With r2SCAN+D3(BJ)-ATM, we obtain for a neutral O vacancy (next to 1 Al and 3 Zn) in ScZnAlO4 [R3m] (under -3% of biaxial strain in the (0001) plane (on the ordered crystal's own axes), 28-atom cell, from the pure elements) a formation energy of 4.3 eV.